Simulation summary

orthorhombic FeRuP3 (space group Cmc21); r2SCAN+rVV10; volumetric mass density 6.03 g/cc; formation energy with respect to competing phases 165 meV per atom; cohesion energy 4.90 eV per atom; N(E_F) 0.04 per eV per atom
(110) orthorhombic Sr2RhO5 surface (space group Pna21); DFT (r2SCAN) (remark: may be polar); surface formation energy 0.65 J m⁻²
Cr2O5 (space group C2/m); r2SCAN+U; cell volume per atom 15.0 Å³/atom
tetragonal Cu2NiAlSe4 (space group I-4); DFT (r2SCAN); largest atomic magnetic moment 1.24 μB; magnetisation μ_0M 0.00 T; abs((N_↑ − N_↓)/(N_↑ + N_↓)) at E_F 0.00 %; E(lowest non-FM order) − E(FM) -39 meV per magnetic atom